Calculated properties

We ran DD-r2SCAN on Lu(Hf)–V(O) in monoclinic HfO₂ [P2₁/c, No. 14] (in its lowest form at each charge) (remark: its two charges lie on unlike sites or axes; not checked against measurements) and found that its (0/+1) level relative to the valence band maximum is 4.31 eV, its pressure derivative of the (+1/0) level position above the valence-band maximum is -3 meV/GPa and its pressure derivative of the (+1/0) level depth below the conduction-band minimum is 10 meV/GPa.